Simulation summary

CsCuO (I4/mmm, No. 139) by the study of doping limits (r2SCAN, against HSE06's band edges) => n-type Fermi-level limit below EC -0.18 eV, VBM-referenced Fermi energy at the hole-doping limit -0.74 eV
PbZnB2O5 (C2, No. 5) by r2SCAN+rVV10 => calculated density 5.77 g/cm^3, cohesive energy of the solid 5.64 eV per atom
GaAlO3 (Pna2_1, No. 33) by HSE06 hybrid DFT => electron complexity factor (HSE06) 1, minimum eigenvalue of the electron effective mass tensor at the HSE06 level 0.34 m_e, HSE06 electron effective mass along the heaviest direction 0.34 m_e, minimum vertical separation between the two lowest conduction bands near the CBM (HSE06) 2.3 eV, assured Fermi surface complexity factor for electrons from HSE06 1, assured electron density-of-states effective mass (HSE06) 0.33 m_e
Bi17Sc6SbO36 (P1, No. 1) by HSEsol => formation enthalpy -1.77 eV per atom
LaHBrF (R-3m, No. 166) by r2SCAN+U ΔSCF, scaled to measurement => est. first 4f-to-5d transition energy of Ce(III) in absorption 4.18 eV
S12A7 (I-4, No. 82), (100) face by r2SCAN meta-GGA => surface energy per unit area 0.99 J m-2
chalcopyrite LiGaTe2 (I-42d) by DD-r2SCANH with spin-orbit coupling => calculated bandgap energy 2.57 eV; vs experiment: band gap = 2.31 eV (chalcopyrite)
KPt5 (P6/mmm, No. 191) by r2SCAN meta-GGA => compression modulus 161 GPa
moncheite (platinum ditelluride) by r2SCAN+rVV10 => exfoliation energy without dispersion correction 5.8 meV Å⁻²
In3AsSe6 (Pm, No. 6) by r2SCAN meta-GGA => net magnetization 0.00 μB per atom
thortveitite-type indium disilicate by HSE06 hybrid DFT => calculated bandgap energy 4.71 eV
CdHfCl6 (P-31c, No. 163) by r2SCAN+rVV10 => rigidity modulus 8 GPa, elastic modulus 21 GPa
Sr4ZrN4 (P-1, No. 2) by r2SCAN meta-GGA => calculated density 4.65 g/cm^3, formation energy with respect to competing phases -50 meV/atom, cohesive energy of the solid 4.68 eV per atom
BiScSe3 (Pnma, No. 62) by r2SCAN meta-GGA => formation enthalpy -1.18 eV per atom
BaCa2V2O8 (P-3, No. 147) by r2SCAN+U => calculated density 2.98 g/cm^3, formation energy with respect to competing phases 102 meV/atom
Zn8Ta7NbO28 (Cm, No. 8) by r2SCANh => formation enthalpy -2.49 eV per atom
Hf3ZrO8 (P-1, No. 2) by r2SCAN meta-GGA => net magnetization 0.00 μB per atom
Zr2CuGe2 (C2/m, No. 12) by r2SCAN meta-GGA => rigidity modulus 81 GPa, elastic modulus 204 GPa
In3PTe3 (Pmn2_1, No. 31), (110) face by the study of adsorption in HSE06+D4 (starting from r2SCAN+rVV10's structures) => ΔE_ads of H (HSE06-D4) 0.32 eV
Pd8Ge2As (C2/m, No. 12), (11-2) face by r2SCAN meta-GGA => workfunction 4.80 eV
W7Mo24Ge (Fm-3m, No. 225) by r2SCAN meta-GGA => calculated density 12.14 g/cm^3, formation energy with respect to competing phases 20 meV/atom, cohesive energy of the solid 6.09 eV per atom, N(EF) 0.45 per eV per atom
MnFeTi2O6 (P1, No. 1) by r2SCAN meta-GGA => calculated smallest valence-to-conduction band separation at the same k-point 0.80 eV
SrBePF (P4/nmm, No. 129) by G0W0 from r2SCAN (with r2SCAN's spin-orbit coupling added) => smallest direct bandgap in single-shot GW (G₀W₀) with spin–orbit effects 2.57 eV, calculated G₀W₀+SOC gap difference Eg(direct) − Eg(fundamental) 0.00 eV
GdSc2N3 (P-3m1, No. 164) by r2SCAN meta-GGA => compression modulus 190 GPa